Simulation summary

## gallium zinc oxide (amorphous, 5 Ga per 1 Zn), Ga atom (bonded to 5 O; 3.79 Å from the defect) at interstitial H (charge +1; as a hydroxyl; nearest metals Ga at 2.4 Å, Zn at 2.6 Å, Ga at 2.6 Å, Zn at 3.1 Å and Ga at 3.1 Å)
DFT (r2SCAN) results
remark: not checked against measurements; a learned potential made the glass; includes a lasting rearrangement of the glass; without the cell's charged background, about 0.2 eV higher per unit of positive charge; with the core hole its sign may differ
initial-state Ga 1s core-level shift (CLS) from the mean Ga binding energy in the defect-free film: 0.05 eV
Ga 1s binding energy shift without final-state effects, relative to the same atom in the absence of the defect: 0.24 eV

## indium gallium oxide (amorphous, 1 In per 5 Ga), Ga atom (bonded to 5 O; 3.45 Å from the defect) at an O vacancy (charge +2; the missing O was bonded to 3 Ga; nearest metals Ga at 2.1 Å, Ga at 2.5 Å, Ga at 2.8 Å, Ga at 3.1 Å and Ga at 3.2 Å)
DFT (r2SCAN) results
remark: not checked against measurements; a learned potential made the glass; without the cell's charged background, about 0.2 eV higher per unit of positive charge; with the core hole its sign may differ
initial-state Ga 1s core-level shift (CLS) from the mean Ga binding energy in the defect-free film: 0.21 eV
Ga 1s binding energy shift without final-state effects, relative to the same atom in the absence of the defect: 0.07 eV

## gallium zinc oxide (amorphous, 2 Ga per 1 Zn), Ga atom (bonded to 4 O; 3.14 Å from the defect) at interstitial H (charge -1; as a hydroxyl; nearest metals Zn at 2.3 Å, Ga at 2.5 Å, Ga at 3.1 Å, Zn at 3.4 Å and Ga at 3.4 Å)
DFT (r2SCAN) results
remark: not checked against measurements; a learned potential made the glass; metals trap two of the electrons; without the cell's charged background, about 0.2 eV higher per unit of positive charge; with the core hole its sign may differ
initial-state Ga 1s core-level shift (CLS) from the mean Ga binding energy in the defect-free film: -0.24 eV
Ga 1s binding energy shift without final-state effects, relative to the same atom in the absence of the defect: -0.18 eV

## amorphous Ga2O3, Ga atom (with a share of the trapped electrons; neighbours O at 1.87, 1.88 and 1.91 Å; nearest metal Ga at 2.40 Å; 3.31 Å from the defect) at interstitial H (charge -1; as a hydroxyl; nearest metals Ga at 2.3 Å, Ga at 2.3 Å, Ga at 2.4 Å, Ga at 2.5 Å and Ga at 2.9 Å)
DFT (r2SCAN) results
remark: not checked against measurements; a learned potential made the glass; metals trap two of the electrons; includes a lasting rearrangement of the glass; without the cell's charged background, about 0.2 eV higher per unit of positive charge; with the core hole its sign may differ
initial-state Ga 1s core-level shift (CLS) from the mean Ga binding energy in the defect-free film: -0.22 eV
Ga 1s binding energy shift without final-state effects, relative to the same atom in the absence of the defect: 0.10 eV

## indium gallium oxide (amorphous, 1 In per 2 Ga), Ga atom (bonded to 5 O; 2.69 Å from the defect) at an O vacancy holding two H (charge +2; as one H on metal and a hydroxyl; the missing O was bonded to 2 Ga; nearest metals Ga at 1.8 Å, Ga at 2.0 Å, Ga at 2.7 Å, In at 3.3 Å and In at 3.5 Å)
DFT (r2SCAN) results
remark: not checked against measurements; a learned potential made the glass; without the cell's charged background, about 0.2 eV higher per unit of positive charge; with the core hole its sign may differ
initial-state Ga 1s core-level shift (CLS) from the mean Ga binding energy in the defect-free film: -0.04 eV
Ga 1s binding energy shift without final-state effects, relative to the same atom in the absence of the defect: 0.05 eV